First-principles data

Ru₂HgSi(1 1 0) surface (No. 123), 8.3 Å film
functional: DFT-PBEsol
average nearest-neighbor distance ⟨dNN⟩: 2.531 Å
slab thickness between the outermost nuclei: 6.763 Å
closest atom–atom distance: 2.405 Å

diamond (C), point defect Hᵢ⁰, 32-atom cell
functional: DFT-PBE
largest host-atom relaxation distance: 0.356 Å